PTe2Zr2 (R-3m)
functional: r2SCAN+rVV10
ΔHf: -1.29 eV/atom

Hf2Cu (I4/mcm)
functional: r2SCAN+rVV10
magnetic moment per atom: 0.00 μB per atom

Mg4O5Zn (I4/mmm)
functional: DFT (r2SCAN)
average electron effective mass: 0.39 m0

CSTi2 (P63/mmc)
functional: DFT (LDA)
TDDFT reflectance at 58.4 nm: 26.7 %
TDDFT reflectance at 30.4 nm: 2.38 %
1/α at 58.4 nm (TDDFT): 8.8 nm
1/α at 30.4 nm (TDDFT): 7.8 nm

alpha-PbF2 (Pnma)
functional: DFT (r2SCAN)
ion-clamped dielectric constant: 3.44
minimum optical vibrational frequency: 24 cm^-1
max. Gamma-point phonon frequency (incl. LO/TO splitting): 370 cm^-1
experimental value: PbF2 (phase not stated): electronic permittivity 3.08

La2Rh3Si5 (Ibam)
functional: DFT (r2SCAN)
ΔHf: -1.00 eV/atom

Cl2NbS (C2)
functional: hybrid DFT (HSE06)
theoretical band gap: 1.64 eV

InNbS2 (P-6m2)
functional: DFT (PBEsol)
volume per atom: 19.1 Å^3/atom

CNZr2 (P4/mmm)
functional: r2SCAN+rVV10
magnetic moment per atom: 0.00 μB per atom

CsI3Y (P63/mmc)
functional: r2SCAN+rVV10
magnetic moment per atom: 0.00 μB per atom

BaMgSn (P4/nmm)
functional: DFT (r2SCAN)
remark: only rough, in a semimetal
intermediate-to-maximum principal plasma frequency ratio: 1

body-centered tetragonal boron nitride
functional: DFT (r2SCAN)
ion-clamped dielectric constant: 4.36
experimental value: BN (cubic, F-43m): electronic permittivity 4.5 (300 K)

KTl2 (Fd-3m)
functional: DFT (r2SCAN)
D_calc: 7.36 g cm⁻³
E_compound − E_competing phases: 59 meV atom⁻¹
atomisation energy per atom: 1.79 eV/atom
N(EF): 0.60 per eV per atom

I2Mg9Se8 (P-4m2)
functional: r2SCAN+rVV10
magnetic moment per atom: 0.00 μB per atom

As2STe2 (R-3m), temperature: 600, doping: 20
functional: r2SCAN with spin-orbit coupling
electron conductivity effective mass m*c (n = 10²⁰ cm⁻³, T = 600 K): 0.29 m0
conductivity effective mass at a hole concentration of 10²⁰ cm⁻³ and 600 K: 0.34 m0
(S²σ)_max for hole doping (CRTA, τ = 10 fs, T = 600 K): 60.5 μW/(cm K²)
best-axis power factor S²σ at optimal hole doping at 600 K for a relaxation time of 10 fs: 72.1 μW/(cm K²)

InLu3 (Pm-3m)
functional: DFT (r2SCAN)
volume per atom: 26.2 Å^3/atom

CaO6Ti2Zn (R3)
functional: DFT (r2SCAN)
D_calc: 4.54 g cm⁻³
atomisation energy per atom: 6.00 eV/atom

cadmium iodate (P21)
functional: DFT (r2SCAN)
D_calc: 5.33 g cm⁻³
atomisation energy per atom: 2.87 eV/atom
experimental value: Cd(IO3)2 (phase not stated): density 6.48 g/cm³ (298 K)

C5Ta2Zr3 (R-3m)
functional: r2SCAN, for the best-conducting or the mean polarisation
energy of the lowest-lying plasmon mode for the most conducting or the mean polarization: 17.61 eV

AlB2O6Sc (R-3)
functional: DFT (r2SCAN)
D_calc: 3.53 g cm⁻³
E_compound − E_competing phases: -2 meV atom⁻¹
atomisation energy per atom: 6.80 eV/atom

Cu3LaS2Sb (Ama2)
functional: r2SCAN, from the Fermi surface
average unscreened plasma frequency: 2.49 eV

CaLa3Si2I4 (Pm)
functional: DFT (r2SCAN)
D_calc: 5.06 g cm⁻³
E_compound − E_competing phases: 99 meV atom⁻¹
atomisation energy per atom: 4.16 eV/atom
N(EF): 0.29 per eV per atom

sodium magnesium fluoride (Pnma)
functional: hybrid DFT (HSE06)
theoretical minimum direct band gap: 9.51 eV

CuPSSi (Pmn21)
functional: hybrid DFT (HSE06)
theoretical minimum direct band gap: 1.00 eV

AuBaPPd2 (P4/nmm)
functional: DFT (r2SCAN)
magnetic moment per atom: 0.00 μB per atom

Br6Ra2Sr (P-62m)
functional: r2SCAN+rVV10
volume per atom: 33.4 Å^3/atom

rubidium orthovanadate (I-42m)
functional: DFT (r2SCAN)
ΔHf: -2.29 eV/atom

C2CaNa2O6 (P1)
functional: DFT (PBEsol)
magnetic moment per atom: 0.00 μB per atom

SrCu (Cmcm)
functional: DFT (r2SCAN)
D_calc: 4.44 g cm⁻³
E_compound − E_competing phases: 44 meV atom⁻¹
atomisation energy per atom: 2.88 eV/atom
N(EF): 0.56 per eV per atom

HgPbSe2 (P3m1)
functional: optB86b-vdW
ΔHf: -0.30 eV/atom

Be2CuInTe4 (I-4)
functional: PBEsol, harmonic
lowest Γ-point optical phonon frequency (PBEsol, negative if imaginary): 59 cm^-1
GGA-PBEsol frequency of the top Gamma-point phonon excluding the LO shift: 483 cm^-1
lowest phonon frequency at cell-doubling q-points (PBEsol, negative if imaginary): 46 cm^-1
most negative phonon frequency (PBEsol, 0 if no imaginary modes): 0 cm^-1
maximum phonon frequency (PBEsol): 489 cm^-1
⟨ωph⟩ from PBEsol: 196 cm^-1

Li3YF6 (Pmn21)
functional: DFT (r2SCAN)
magnetic moment per atom: 0.00 μB per atom